Crystal & Symmetry & System & Theory & Remark & E$_{surf}$ [J/m^2] \\
\hline
Tc$_2$P$_3$ & C2/m & (100) surface, 15.3 Å film & MACE-MPA-0 (machine-learned potential) & - & 1.01 \\
Ta$_5$Mo$_4$Pt & P4/mmm & (101) surface, 12.6 Å film & r²SCAN+SOC & doubtful: it includes the strain energy of another functional's geometry & 3.19 \\